Q: What does PBE+D3(BJ) give for C₂SbV in R3m?
A: The lattice constant a is 3.274 Å, the lattice constant c is 20.65 Å, the density is 5.114 g/cm³, the mean distance to the nearest neighbour is 1.999 Å and the mean spacing of the layers is 6.882 Å.

Task: estimate the PET-OMAD-S (machine-learned potential) result for a cubic CTi(001) slab (d_slab = 13.0 Å).
Answer: surface energy 1.96 J/m²
In the lab, CTi (Fm-3m) shows a mean surface energy of 1.19 J/m² (face).

Task: estimate the hybrid DFT (HSE06) result for Cu3TaSe2S2 in Cmm2 (remark: doubtful: it includes the strain energy of another functional's geometry).
Answer: energy of mixing from Cu3TaS4 and Cu3TaSe4 in the P-43m structure -2.700 meV/atom

Task: estimate the PET-OMAD-S (machine-learned potential) result for a Vac_{Si}⁰ center (site 3 of 8) in GeSi₂ in Cm (Si-rich limit, 24-atom supercell).
Answer: defect formation energy 2.50 eV